When Pt2Mo-type Ni2V (Immm) (+1.6% (010) biaxial strain) is calculated with AM05, the density of states within about 0.2 eV of the Fermi level is 0.890 states/eV per atom and the mean Fermi velocity is 3.256 10⁵ m/s.
We ran MGGAC on Ru4Sr2Ge2AsP (Amm2) (+2% (100) biaxial strain) (remark: doubtful) and found that its density of states within about 0.2 eV of the Fermi level is 0.440 states/eV per atom.
When Cu2Si (P-62m) is calculated with DFT-LDA, the density of states within about 0.2 eV of the Fermi level is 0.233 states/eV per atom.
We ran r2SCAN meta-GGA on Co2NiAl (P4/mmm) (-3% uniaxial strain along [110], other dimensions held) and found that its density of states within about 0.2 eV of the Fermi level is 0.652 states/eV per atom, its mean Fermi velocity is 2.575 10⁵ m/s, its spin polarisation near the Fermi level is -65.32 %, its largest spin moment on one atom is 1.668 μB, its energy relative to the unstrained cell is 14.41 meV/atom and its uniaxial stress, positive in tension is -14.17 GPa.
We ran r2SCAN meta-GGA on AlZnCuAu (F-43m) and found that its density of states within about 0.2 eV of the Fermi level is 0.175 states/eV per atom and its mean Fermi velocity is 14.78 10⁵ m/s.
We ran HSE06 hybrid DFT on Nb3ZrC4 (Cmmm) and found that its density of states within about 0.2 eV of the Fermi level is 0.282 states/eV per atom.
We ran PBEsol+D3 on In4BSb5 (Imm2) and found that its density of states within about 0.2 eV of the Fermi level is 0.048 states/eV per atom.
We ran r2SCAN meta-GGA on PtAg5 (Cmmm) and found that its density of states within about 0.2 eV of the Fermi level is 0.250 states/eV per atom, its shear modulus (Hill average) is 36.06 GPa, its Young's modulus (Hill average) is 98.53 GPa, its Poisson's ratio (Hill average) is 0.366, its longitudinal speed of sound in a polycrystal is 3.763 km/s and its transverse speed of sound in a polycrystal is 1.728 km/s.
We ran DFT (PBEsol) on AuCu (Pm-3m) and found that its density of states within about 0.2 eV of the Fermi level is 0.288 states/eV per atom, its mean Fermi velocity is 12.42 10⁵ m/s, its Drude plasma energy (mean over directions) is 8.937 eV and its resistivity times mean free path, ρλ (mean over directions) is 7.470 10⁻¹⁶ Ω m².
When PdTa (P4/nmm) (-1.5% (001) biaxial strain) is calculated with r2SCAN meta-GGA, the density of states within about 0.2 eV of the Fermi level is 0.501 states/eV per atom, the energy relative to the unstrained cell is 7.045 meV/atom and the mean in-plane stress, positive in tension is -4.421 GPa.
We ran HSE12s on AgRh2La2 (P2/m) (-1.2% (001) biaxial strain) and found that its density of states within about 0.2 eV of the Fermi level is 0.463 states/eV per atom.
We ran DFT-LDA on ordered Nb0.5Ta0.5C (R-3m) and found that its density of states within about 0.2 eV of the Fermi level is 0.334 states/eV per atom and its mean Fermi velocity is 7.576 10⁵ m/s.
We ran HSE06 hybrid DFT on CaCuPtSi2 (I-4m2) and found that its density of states within about 0.2 eV of the Fermi level is 0.349 states/eV per atom.
When Ti2GaAl (Fm-3m) (on the lattice of Sc2GaAl) is calculated with DFT (PBEsol), the density of states within about 0.2 eV of the Fermi level is 1.443 states/eV per atom, the mean Fermi velocity is 2.365 10⁵ m/s, the spin polarisation near the Fermi level is 10.15 % and the largest spin moment on one atom is 0.378 μB.
When Pt2Se3Te (P3m1) (-1% uniaxial strain along [1-100]) is calculated with DFT-LDA, the density of states within about 0.2 eV of the Fermi level is 0.313 states/eV per atom.
We ran r2SCAN meta-GGA on Cu2MgBaP2 (P-3m1) (+0.5% (11-20) biaxial strain) and found that its density of states within about 0.2 eV of the Fermi level is 0.085 states/eV per atom, its energy relative to the unstrained cell is 0.462 meV/atom and its mean in-plane stress, positive in tension is 0.771 GPa.